Computed values

Calculations on the (110) surface of zinc-blende BP (F-43m) (6.4 Å film) with LDA yield a γ_surf of 2.38 J/m^2.

Calculations on PtK2H4(100) (#139) (5.7 Å film) with PBE0@PBE yield an IP of 6.20 eV.

With PBE, we obtain for orthorhombic CaZrO3 (Pnma) a CBM effective mass of 0.85 m_e.

With HSE06+D3(BJ), we obtain for a neutral Ga vacancy (next to 1 Ga and 3 Se) in a sheet of Ga2SeS (36-atom cell) (remark: doubtful) an IP of 6.22 eV.